{"formula": "Ca2Pt2In", "sg": "C2/c", "case": "(010) surface, 5.6 Å film", "xc": "HSE06", "density of states within about 0.2 eV of the Fermi energy [states/eV per atom]": 0.362}
{"formula": "K₅PtAuO₂", "sg": "P4/mmm, No. 123", "case": "S_O defect, 25% S", "xc": "r²SCAN0", "remark": "doubtful", "theoretical max. energy gap near EF [eV]": 1.844}
{"formula": "BaGeOsO₆", "sg": "P312, No. 149", "case": "Cuᵢ⁰ defect, 27-atom cell", "xc": "HSE06", "remark": "doubtful: differences from other cells or methods may come from unequal k-meshes, smearings or other settings", "maximum local spin moment [μ_B]": 0.975}
{"formula": "C38-type MnAlGe (100) surface", "case": "7.7 Å film", "xc": "PBEsol", "spin polarization P close to the Fermi level [%]": -10.80, "maximum local spin moment [μ_B]": 2.592}
{"formula": "HfVCo₄", "sg": "F-43m, No. 216", "case": "Zr_Hf defect, 1 in 4", "xc": "HSE06", "remark": "doubtful: it includes the strain energy of another functional's geometry", "substitutional energy [eV]": 0.1}
{"formula": "LaAu4Sb", "sg": "F-43m", "case": "neutral B interstitial, 24-atom cell", "xc": "WC", "density of states within about 0.4 eV of the Fermi energy [states/eV per atom]": 0.386}
{"formula": "Y₂VO₅", "sg": "C2/c, No. 15", "xc": "PBEsol", "maximum local spin moment [μ_B]": 0.694}
{"formula": "HfTi₂GeO₈", "sg": "Pmm2, No. 25", "case": "N_O defect (site 6 of 8), 1 in 32", "xc": "PBEsol", "M_tot per cell [μ_B]": 1, "maximum local spin moment [μ_B]": 0.662}